First-principles data

r2SCAN-D4//ωB97X-D3(BJ) gives e + Rh(C2H4)(CO) → CO + Rh(C2H4)+ + 2e (dissociative ionization, gas phase) (remark: not checked against measurements) a thermodynamic threshold (T = 0 K) of 9.29 eV.
PBE0-D3(BJ)//ωB97X-D3(BJ) gives the gas-phase dissociative ionization e⁻ + HfBr(NMe2)3 → Hf(NMe2)3 + Br⁺ + 2 e⁻ (remark: not checked against measurements) a thermodynamic threshold (T = 0 K) of 16.73 eV.
B2GP-PLYP-D3(BJ)//ωB97X-D3(BJ) predicts that the gas-phase ion-pair formation e⁻ + ZrCl3(OMe) → ZrCl2(OMe)⁺ + Cl⁻ + e⁻ (remark: not checked against measurements) has a thermodynamic threshold (T = 0 K) of 8.63 eV.
ωB97M-V//ωB97X-D3(BJ) gives the gas-phase ion-pair formation e⁻ + GaMeEt → GaEt⁺ + CH3⁻ + e⁻ (remark: not checked against measurements) a thermodynamic threshold (T = 0 K) of 8.75 eV.